First-principles data

Compound & Case & Theory & Remark & Standard deviation of the full EPR spectrum due to In, Ga and H hyperfine splittings [mT] & Root-mean-square width of the entire electron spin resonance spectrum arising from indium, gallium and hydrogen hyperfine interactions (neglecting the nucleus that broadens it most) [mT] & Spin participation ratio (as a fraction of a cell of about 170 atoms) \\
\hline
InGaZnO$_4$ with an amorphous structure & interstitial H (charge 0; as H on metal; nearest metals Zn at 1.7 Å, Ga at 2.2 Å, Zn at 2.8 Å, Ga at 2.8 Å and Ga at 3.0 Å) & HSE06 on r2SCAN geometries & not checked against measurements; a learned potential made the glass; this form is never the stable one in HSE06 & 16.0 & 4.0 & 0.029 \\